Computed values

amorphous In-Ga-Zn oxide (In:Ga:Zn = 10:1:1), O atom (bonded to 3 In; 3.86 Å from the defect) at interstitial H (charge -1; as H on metal; nearest metals In at 1.9 Å, In at 2.1 Å, Ga at 2.3 Å, Ga at 2.6 Å and In at 2.8 Å) by HSE06 on r2SCAN geometries (remark: such values missed their lab check; a learned potential made the glass; usually not the lowest form at this charge) => ¹⁷O quadrupole coupling C_Q (eQV_zz/h) 5.52 MHz
amorphous indium-gallium oxide (1:5 In:Ga), O atom (bonded to 3 Ga; 3.36 Å from the defect) at an O vacancy (charge 0; the missing O was bonded to 1 In and 2 Ga; nearest metals In at 1.8 Å, Ga at 1.8 Å, Ga at 3.0 Å, Ga at 3.1 Å and Ga at 3.5 Å) by LAK on r2SCAN geometries (remark: such values missed their lab check; a learned potential made the glass) => ¹⁷O quadrupole coupling C_Q (eQV_zz/h) 5.61 MHz
amorphous indium-zinc oxide (5:1 In:Zn), O atom (bonded to 4 In at 2.09 to 2.49 Å) (the lower in coupling of 2 such), defect-free, quenched sample 3 by r2SCAN with semicore states (remark: such values missed their lab check; a learned potential made the glass; the sign means little, as η is near 1) => ¹⁷O quadrupole coupling C_Q (eQV_zz/h) -1.50 MHz
amorphous indium-gallium oxide (2:1 In:Ga), O atom (bonded to 3 In and 1 Ga at 2.09 to 2.27 Å), defect-free, quenched sample 5 by LAK on r2SCAN geometries (remark: such values missed their lab check; a learned potential made the glass) => ¹⁷O quadrupole coupling C_Q (eQV_zz/h) 2.40 MHz